Simulation summary

r²SCAN predicts that Rb2Cd2(SO4)3 (P213) has an average Bader volume of Rb of 25.8 Å³, an average Bader volume of Cd of 14.3 Å³, an average Bader volume of S of 3.5 Å³ and an average Bader volume of O of 15.9 Å³.
r²SCAN predicts that ZrTaW4 (F-43m) has an average Bader volume of Zr of 13.6 Å³, an average Bader volume of Ta of 16.8 Å³ and an average Bader volume of W of 19.2 Å³.
r²SCAN gives Zr3NiAs2 (Pnma) an average Bader volume of Zr of 16.0 Å³, an average Bader volume of Ni of 14.2 Å³ and an average Bader volume of As of 22.7 Å³.
r²SCAN gives tetragonal Ta5GaSn2 (#140) an average Bader volume of Ta of 17.1 Å³, an average Bader volume of Ga of 16.2 Å³ and an average Bader volume of Sn of 21.4 Å³.